| compound | space group | functional | result |
|---|---|---|---|
| BiTbTl₂Se₄ | P2/m | r2SCAN+rVV10 | Tb–Se nearest-neighbor distance 2.88 angstrom; Bi–Se nearest-neighbor distance 2.94 angstrom; Tl–Se nearest-neighbor distance 3.24 angstrom |
| Al₂CuSr | R3m | r²SCAN | Cu–Al nearest-neighbor distance 2.48 angstrom; Sr–Cu nearest-neighbor distance 3.20 angstrom |
| MnLi₃H₇ | Cm | r²SCAN | Mn–H nearest-neighbor distance 1.56 angstrom; Li–H nearest-neighbor distance 1.82 angstrom |
| Pt₆CrMg | P4/mmm | r²SCAN | Cr–Pt nearest-neighbor distance 2.75 angstrom; NN Pt–Pt separation 2.75 angstrom; Mg–Pt nearest-neighbor distance 2.76 angstrom |
| Ga₃Mg | I4/mmm | r²SCAN | NN Ga–Ga separation 2.89 angstrom; Mg–Ga nearest-neighbor distance 2.89 angstrom |
| MnO₂ | R3̄m | r2SCAN+U+rVV10 | Mn–O nearest-neighbor distance 1.90 angstrom |
| ReF7 | P-1 | r2SCAN+rVV10 | Re–F nearest-neighbor distance 1.83 angstrom |
| InGa2Te3 | C2/m | r2SCAN+rVV10 | NN Ga–Ga separation 2.43 angstrom; In–Ga nearest-neighbor distance 2.60 angstrom; Ga–Te nearest-neighbor distance 2.66 angstrom |
| ordered CaCu₂Ge₀.₅Si₁.₅ | P4̄m2 | r²SCAN | Cu–Si nearest-neighbor distance 2.36 angstrom; Cu–Ge nearest-neighbor distance 2.45 angstrom; Ca–Si nearest-neighbor distance 3.09 angstrom |
| Pu₂GaKCl₈ | P2/m | r2SCAN+U | Pu–Cl nearest-neighbor distance 2.67 angstrom; Ga–Cl nearest-neighbor distance 2.94 angstrom; K–Cl nearest-neighbor distance 3.05 angstrom |
| Sn₂Ag₆Mg | P4₂/mnm | r²SCAN | Ag–Sn nearest-neighbor distance 2.93 angstrom; Mg–Ag nearest-neighbor distance 2.98 angstrom |
| PuZn₂HgO₆ | P1 | r²SCAN | Pu–O nearest-neighbor distance 1.85 angstrom; Zn–O nearest-neighbor distance 1.93 angstrom; Hg–O nearest-neighbor distance 2.01 angstrom |
| C16H12Cl4N2 | P21/c | r2SCAN+rVV10 | C–H nearest-neighbor distance 1.08 angstrom; C–N nearest-neighbor distance 1.30 angstrom; NN C–C separation 1.38 angstrom; C–Cl nearest-neighbor distance 1.72 angstrom |
| Sr12Au6N | R-3 | r²SCAN | Sr–N nearest-neighbor distance 2.66 angstrom; Sr–Au nearest-neighbor distance 3.03 angstrom |
| Zn₄Ag₂Mg₃ | C2/m | r²SCAN | NN Zn–Zn separation 2.49 angstrom; Ag–Zn nearest-neighbor distance 2.63 angstrom; Mg–Zn nearest-neighbor distance 2.75 angstrom; Mg–Ag nearest-neighbor distance 2.84 angstrom |
| Hg₂Na₂RbBr₇ | Imm2 | r2SCAN+rVV10 | Hg–Br nearest-neighbor distance 2.65 angstrom; Na–Br nearest-neighbor distance 2.87 angstrom; Rb–Br nearest-neighbor distance 3.66 angstrom |
| La₄Sb₂N₂Se | C2/m | r2SCAN+rVV10 | La–N nearest-neighbor distance 2.26 angstrom; NN Sb–Sb separation 2.86 angstrom; La–Se nearest-neighbor distance 3.05 angstrom |
| CrFeB | Pnma | r²SCAN | Fe–B nearest-neighbor distance 2.06 angstrom; Cr–B nearest-neighbor distance 2.20 angstrom |
| CuPd₃Ca₂Sb₄ | P4̄m2 | r²SCAN | Pd–Sb nearest-neighbor distance 2.60 angstrom; Cu–Sb nearest-neighbor distance 2.67 angstrom; Ca–Sb nearest-neighbor distance 3.38 angstrom |
| Fe₃Ti₂Hf | P4/mmm | r²SCAN | Ti–Fe nearest-neighbor distance 2.57 angstrom; Hf–Fe nearest-neighbor distance 2.67 angstrom |
| Ca2Pt4CuSn3 | P-4m2 | r²SCAN | Pt–Sn nearest-neighbor distance 2.60 angstrom; Pt–Cu nearest-neighbor distance 2.65 angstrom; Ca–Pt nearest-neighbor distance 3.18 angstrom |
| Mo₂WTa | Immm | r²SCAN | W–Mo nearest-neighbor distance 2.73 angstrom; Ta–W nearest-neighbor distance 2.77 angstrom |
| MoTe₂ | C2/m | r2SCAN+rVV10 | Mo–Te nearest-neighbor distance 2.69 angstrom |
| Fe7(P6TeO24)(PO4)6 | P1 | r2SCAN+U | P–O nearest-neighbor distance 1.50 angstrom; Te–O nearest-neighbor distance 1.89 angstrom; Fe–O nearest-neighbor distance 1.91 angstrom |
| C₇H₆N₂O₂S | Pna2₁ | r2SCAN+rVV10 | H–N nearest-neighbor distance 1.02 angstrom; C–H nearest-neighbor distance 1.08 angstrom; O–N nearest-neighbor distance 1.23 angstrom; C–N nearest-neighbor distance 1.31 angstrom; NN C–C separation 1.38 angstrom; C–S nearest-neighbor distance 1.67 angstrom |
| IrSrNaCl₆ | P3̄1c | r2SCAN+rVV10 | Ir–Cl nearest-neighbor distance 2.37 angstrom; Na–Cl nearest-neighbor distance 2.82 angstrom; Sr–Cl nearest-neighbor distance 2.87 angstrom |
| SnNpLiCl₆ | P3̄1c | r2SCAN+rVV10 | Li–Cl nearest-neighbor distance 2.57 angstrom; Np–Cl nearest-neighbor distance 2.74 angstrom; Sn–Cl nearest-neighbor distance 2.84 angstrom |
| Rh₄La₃Si₄ | Immm | r²SCAN | NN Si–Si separation 2.40 angstrom; Rh–Si nearest-neighbor distance 2.42 angstrom; La–Rh nearest-neighbor distance 3.14 angstrom; La–Si nearest-neighbor distance 3.16 angstrom |
| Ga₃Na₃GeO₈ | R3̄m | r²SCAN | Ge–O nearest-neighbor distance 1.92 angstrom; Ga–O nearest-neighbor distance 1.99 angstrom; Na–O nearest-neighbor distance 2.36 angstrom |
| LaNi5Ga2 | Immm | r²SCAN | Ni–Ga nearest-neighbor distance 2.29 angstrom; La–Ni nearest-neighbor distance 3.07 angstrom |
| Co₅ZrSc₄ | P4/mmm | r²SCAN | Sc–Co nearest-neighbor distance 2.71 angstrom; Zr–Co nearest-neighbor distance 2.71 angstrom |
| rubinite (Ti₂Ca₃Si₃O₁₂) | - | r2SCAN+U | Si–O nearest-neighbor distance 1.64 angstrom; Ti–O nearest-neighbor distance 2.06 angstrom; Ca–O nearest-neighbor distance 2.38 angstrom |